Calculated properties

gaseous TiClBr (name: bromochlorotitanium) was studied in ωB97X-D3(BJ), where its harmonic vibrational frequency of mode 1 of 4 (ascending order) equals 18 1/cm, its harmonic vibrational frequency of mode 2 of 4 (ascending order) equals 22 1/cm, its harmonic vibrational frequency of mode 3 of 4 (ascending order) equals 258 1/cm and its harmonic vibrational frequency of mode 4 of 4 (ascending order) equals 457 1/cm.
One Ar atom in Si40C44H60 model of a-SiC:H at 42 at% H (at the limiting aperture of a single model cell, centered 1.51 Å from the closest atom of the undeformed glass, with a nearest contact of 2.16 Å from diffusant Ar to network H) was studied in r2SCAN on r2SCAN+rVV10 geometries (remark: not checked against measurements; the glass is a bond-switching model), where its percolation barrier for permeation through the glass, measured from the free gas equals 1.41 eV and its diffusion barrier (highest point on the lowest-barrier path through the glass, relative to the lowest-energy site) equals 1.32 eV.
CH3NH* dissociation to CH3N* + H* on the CoSi2(110) surface exposing both Co and Si was studied in RPBE//rev-vdW-DF2, where its activation barrier relative to the adsorbed reactant equals 1.11 eV.
Within r2SCAN meta-GGA, silicon at the coincidence-lattice interface between the (110) face of Mo and the (0001) face of Ru (substituting on the most compressed Mo site, one solute atom per 1.05 nm², matched at 15:16 surface cells, rotated by 24.7°, Ru strained by 3% and 0.9%) (remark: not checked against measurements; an idealized interface, with no sites tried inside the Ru) is found to have a segregation energy relative to a substitutional site in bulk Mo (negative = favorable segregation) of -0.32 eV.
a neutral Mn atom interacting with a neutral Mo atom in vacuum (Mo → Mn (at rest), vs. E_lab, classical scattering on the repulsive part of V(r), lowest state found) was studied in scalar-relativistic r2SCAN (remark: not checked against measurements), where its Sn(E = 275 eV) equals 446 eV Å², its Sn(E = 824 eV) equals 882 eV Å², its Sn(E = 2747 eV) equals 1710 eV Å² and its Sn(E = 8240 eV) equals 2690 eV Å².
An iron interstitial (Fe_i) in zincblende Si0.5Ge0.5 (F-43m) (alloy with ordered site occupancies, energetically preferred defect structure taken separately for each charge) was studied in HSE06 hybrid DFT (remark: not checked against measurements), where its trace of the relaxation volume tensor for q = +1, EF at the VBM equals 7.3 Å3, its charge-state +1 relaxation volume, Fermi level pinned to the conduction band edge equals 4.5 Å3, its change in formation energy per unit tensile biaxial strain in the (001) plane for charge state +1 with the Fermi level at the valence band maximum equals -50 meV/%, its strain derivative of the defect formation energy for uniaxial stress along [110] (tensile strain positive), charge state +1, EF at the VBM, minimum over defect orientations equals -28 meV/% and its maximum strain derivative of the defect formation energy over orientations, uniaxial tension along [110], charge state +1, Fermi level at the VBM equals -20 meV/%.
the gas-phase reaction [InH2(NMe2)]2 → 2 InH2(NMe2) was studied in PBE0-D3(BJ) (remark: not checked against measurements), where its enthalpy of dissociation at 298 K equals 191.9 kJ/mol and its entropy of reaction at 298 K and 1 bar equals 196 J/(mol K).
m-ZrO2 (space group P21/c) with substitutional Y at 12.5% and Ge at 6.25% of cation sites plus charge-compensating vacancies at 3.12% of O sites (stress-free, Zr26Y4Ge2O62 SQS supercell, one configuration) was studied in r2SCAN+rVV10, where its effective coordination number around Y equals 6.4, its mean bond length of yttrium atoms equals 2.254 Å, its effective coordination number around Zr equals 6.3, its mean bond length of zirconium atoms equals 2.128 Å, its effective coordination number around Ge equals 5.7 and its mean bond length of germanium atoms equals 1.906 Å.
Within ωB97M-V//ωB97X-D3(BJ), the GeCl2⁺ + Cl + 2e⁻ channel in electron ionization of gaseous GeCl3 (remark: not checked against measurements) is found to have a thermodynamic threshold (T = 0 K) of 12.02 eV.
Within r2SCAN on r2SCAN+rVV10 geometries, the reaction Si-N + H2 → Si-H + H-N of one molecule with one Si-N bond in Si3N4 in non-crystalline form (on average for 3 bonds taken as representative) (remark: barely checked against measurements; a learned potential made the glass; probably about 0.2 eV too low, to judge by coupled cluster on molecules; many such bonds gave no path; at some sites the attacked bond doesn't fully break) is found to have a barrier height ΔE‡ relative to the infinitely separated molecule and glass of 2.46 eV and a ΔE‡ relative to the molecule's lowest minimum beside the bond of 1.37 eV.
Within HSE06 ΔSCF on r2SCAN geometries, an In atom (neighbours O at 2.04, 2.06, 2.10, 2.25 and 2.41 Å; nearest metal Ga at 3.29 Å) in a-InGaZnO4 model prepared by cooling at 270 K/ps (undefected host, quenched structure no. 6) (remark: not checked against measurements; a learned potential made the glass) is found to have an In 3d core-level shift (CLS) from the mean In binding energy in the pristine film of 0.00 eV.
Within B2GP-PLYP-D3(BJ)//ωB97X-D3(BJ), gaseous Ru(Me-amd)(CO)⁻ (triplet, anion of: carbonyl(N,N'-dimethylacetamidinato)ruthenium) (remark: the singlet is spin-contaminated, so the true gap may differ much) is found to have a ΔE_elec(singlet − triplet) of 0.28 eV.